Calculated properties

When rubidium hydrosulfide (space group P2₁/m) is calculated with r2SCAN+rVV10, the highest phonon frequency ω_max is 2649 1/cm, the ⟨ωph⟩ is 433 1/cm, the Debye temperature from the mean phonon frequency is 831 K, the widest phononic band gap is 2227 1/cm, the zero-point energy correction is 80.6 meV atom⁻¹ and the specific heat cv at 298 K is 0.524 J/(g K).
When Cu3Au-type Pt₃Sn is calculated with r²SCAN, the dν/dP of the highest-wavenumber mode is 2.2 cm-1/GPa, the Grüneisen constant of the highest-frequency vibration is 2.92, the smallest Gruneisen parameter of phonon modes at 50 cm-1 and above is 2.92 and the K0 is 221 GPa.
When Cr1 Mg1 N4 Zn2 (space group Pmn2₁) (at a temperature of 300 K) is calculated with r²SCAN, the lattice component of thermal conductivity (κl) is 25 W m-1 K-1, the lattice thermal conductivity without isotope scattering is 26 W m-1 K-1, the κL at 100 nm grain size is 8.8 W m-1 K-1, the phononic thermal diffusivity is 9.7 mm²/s, the heat capacity at constant volume (Cv) is 2.60 MJ/(m³ K) and the mode-heat-capacity-weighted average anharmonic linewidth as a percentage of frequency is 1.2.
When molybdenum sulfide selenide (space group P6̄m2) (at a temperature of 600 K) is calculated with r2SCAN+rVV10, the lattice component of thermal conductivity (κl) is 23 W m-1 K-1, the lattice thermal conductivity without isotope scattering is 24 W m-1 K-1, the κL at 100 nm grain size is 13 W m-1 K-1, the phononic thermal diffusivity is 11 mm²/s, the heat capacity at constant volume (Cv) is 2.07 MJ/(m³ K) and the mode-heat-capacity-weighted average anharmonic linewidth as a percentage of frequency is 0.56.